DFT results

* ScGaAlBP4 (P1), 2 + 2 superlattice: DFT-PBE conduction-band effective mass 0.44 m_e
* ordered GaP0.5As0.25Sb0.25 (#8): PET-OMAD-S (machine-learned potential) mean atomic volume 22.7 Å3/atom
* BiSbSe2Te, sheet, two layers, parallel, Se over Te: r2SCAN+D3(BJ) bilayer binding energy 0.322 J/m²
* ordered Al0.5Ga0.5P (#115), (2+2) SL: GFN1-xTB (tight binding) mean atomic volume 22.0 Å3/atom
* MoSTe, sheet, bilayer, 0° twist, S at the hollow site: PBE+D3(BJ) cell parameter a 3.321 Å, ⟨d_NN⟩ 2.516 Å, geometric thickness (center to center of the outermost atoms) 9.865 Å, center-to-center interlayer distance 6.480 Å
* TaW3 (#166): PET-OMAD-S (machine-learned potential) E_f -0.05 eV per atom
* ordered K0.5Li0.5NbO3 (#146): r2SCAN+D3(BJ)-ATM E_f -2.75 eV per atom
* ordered SrZr0.5Ti0.5O3 (#123), (1+1) SL: DFT-PBEsol mean atomic volume 13.0 Å3/atom